HSE06 predicts that substitutional zinc (Zn_Al) near the interface in an amorphous Al2O3-on-InGa3Zn2O8 stack, both layers amorphous (1.3 Å into the amorphous Al2O3 from interface 2, at a site bonded to 4 O, Fermi level at the VBM of amorphous InGa3Zn2O8, against hcp Zn and fcc Al) (remark: one site in one model; a hybrid's energy for a metal is a doubtful reference; not checked against measurements) has a formation energy (q = +1) of 5.25 eV and a formation energy (q = -1) of 7.14 eV. rev-vdW-DF2 predicts that Mo((CH3)3CN)2 adsorbed on Mo/Si-terminated tetragonal MoSi2(110) (remark: this method missed its lab check) has a formation energy ΔE_f with respect to solid molybdenum and gaseous CH4, NH3 and H2 of 4.03 eV. optB88-vdW//rev-vdW-DF2 gives AlH3Br on aluminum-terminated D0₂₃-structured ZrAl3(110) (remark: the same calculation in rev-vdW-DF2 missed its lab check; some starts fell apart, so it may be short-lived) an E_form (ref. Al(s), HBr(g), H2(g)) of -2.53 eV. RPBE//rev-vdW-DF2 predicts that SiHI2 adsorbed on Si-terminated TaSi2(10-12) precovered with 3.9 N(CH3)2 per nm² (1.53 nm² cell) (remark: the same calculation in rev-vdW-DF2 missed its lab check on clean surfaces; the layer rearranges into a higher form than its reference, and a lower one may exist) has a ΔE_f (vs. HI(g), SiH4(g), H2(g)) of 0.47 eV. r²SCAN+rVV10//rev-vdW-DF2 gives CH3N(CH3)CHCH on the mixed cobalt/silicon-terminated CoSi2 (110) surface (remark: the same calculation in rev-vdW-DF2 missed its lab check) a ΔE_f (vs. CH4(g), NH3(g), H2(g)) of 3.45 eV. rev-vdW-DF2 predicts that surface-bound COH on aluminum-terminated NiAl(100) (remark: this method missed its lab check; some starts fell apart, so it may be short-lived) has a ΔE_f (vs. CH4(g), H2O(g), H2(g)) of 1.72 eV. HISS gives interstitial hydrogen near the interface between SiO2 and Ge(001) (4.2 Å deep on the Ge side of interface 2, 2 Ge bonds for q = +1, 1 Ge bonds for q = -1, E_F = E_VBM(Ge), μ from H2 molecules) (remark: one site in one model; not checked against measurements) a formation energy (q = 0) of 1.47 eV. HISS gives interstitial O near the Al2SiO5/GaN(0001) interface (0.4 Å into the amorphous Al2SiO5 from interface 2, the N face, (000-1), of GaN against Al2SiO5, bonded to 1 H + 1 N at charge 0, bonded to 2 Al at charge -2, Fermi level at the VBM of GaN, against O2 molecules) (remark: one site in one model; includes a wider rearrangement of the stack; the defect moves or rebonds away from this site; not checked against measurements) a formation energy (q = -1) of 1.16 eV.